{"formula": "ordered Hf0.25Ti0.75Se2", "sg": "C2/m, no. 12", "xc": "DFT (LDA)", "N(E) within ~0.4 eV of EF [states/eV per atom]": 0.299}
{"formula": "Ge5MgSe4Te2", "sg": "Pmm2", "xc": "DFT (LDA)", "N(E) within ~0.4 eV of EF [states/eV per atom]": 0.334}
{"formula": "Hf2ZrNbS8", "sg": "P3m1, no. 156", "case": "under 8 GPa", "xc": "optB88-vdW", "N(E) within ~0.4 eV of EF [states/eV per atom]": 0.243}
{"formula": "Nb3Mo13", "sg": "Amm2, no. 38", "xc": "DFT-r2SCAN", "remark": "doubtful", "N(E) within ~0.4 eV of EF [states/eV per atom]": 0.471}
{"formula": "NbSn4", "sg": "I-42m, no. 121", "case": "fixed VSn4 cell", "xc": "DFT (LDA)", "N(E) within ~0.4 eV of EF [states/eV per atom]": 0.632}
{"formula": "ordered Sc4.5Al1.5N", "sg": "P-3m1, no. 164", "case": "(0001) plane strained biaxially by +3%", "xc": "DFT (LDA)", "N(E) within ~0.4 eV of EF [states/eV per atom]": 0.819}
{"formula": "MoWPt4Si6", "sg": "Pm", "case": "-1% biaxial strain in the (001) plane", "xc": "DFT-PBEsol", "N(E) within ~0.4 eV of EF [states/eV per atom]": 0.210, "elastic strain energy [meV/atom]": 3.882, "mean in-plane stress σ∥ (positive = tensile) [GPa]": -4.211}
{"formula": "La3FeAl2O9", "sg": "Cmmm", "case": "-1.6% uniaxial strain along [010]", "xc": "AM05", "N(E) within ~0.4 eV of EF [states/eV per atom]": 0.197, "spin polarization around the Fermi energy [%]": -31.40, "maximum local spin moment [Bohr magnetons]": 3.387}